Calculated properties

r2SCAN run on MgHgS2 in P3m1 finished: electron effective mass in the ab plane = 0.18 m₀, c-axis electron effective mass = 0.13 m₀